Q: What does SevenNet-l3i5 (machine-learned potential) give for cubic perovskite SrTaO3 (space group Pm-3m)?
A: The volume is 13.4 Å^3/atom.

Q: What does SevenNet-l3i5+D3(BJ) (machine-learned potential) give for ordered Hf0.5Ti0.5I4 (space group P2)?
A: The volume is 37.6 Å^3/atom.

Task: estimate the PBE result for VNbCSi (space group R3m) (-0.5% biaxial strain in the (0001) plane).
Answer: volume 12.9 Å^3/atom

Task: estimate the SevenNet-l3i5 (machine-learned potential) result for ordered TiSe0.5S0.5 (space group Pmm2) (+1.2% biaxial strain in the (010) plane).
Answer: volume 16.6 Å^3/atom

Task: estimate the LDA result for the potassium thallium iodide KTlI2 (space group P-3m1).
Answer: volume 39.5 Å^3/atom

Task: estimate the MACE-MPA-0 (machine-learned potential) result for ordered W0.5Mo0.5 (space group Cmmm) (-2% biaxial strain in the (001) plane).
Answer: volume 15.5 Å^3/atom

Task: estimate the PBE result for the praseodymium titanium aluminum oxide Pr2TiAlO6 (space group R-3) (-0.5% uniaxial strain along [0001]).
Answer: volume 11.5 Å^3/atom

Q: What does r2SCAN give for In2GaPSb2 (space group I-4m2)?
A: The volume is 29.8 Å^3/atom.